r2SCAN+rVV10 run on FeRh2Se4 [C2/m] finished: total magnetic moment per atom = 0.0 μ_B/atom